Simulation summary

Q: What does r²SCAN give for tetragonal Ca2IrInN (P4/mmm)?
A: The 3d-projected local density of states at the Fermi level per eV per calcium atom is 0.28, the 5d-projected local density of states at the Fermi level per eV per iridium atom is 0.66, the 5s-projected local density of states at the Fermi level per eV per indium atom is 0.11, the 5p-projected local density of states at the Fermi level per eV per indium atom is 0.75 and the 2p-projected local density of states at the Fermi level per eV per nitrogen atom is 0.31.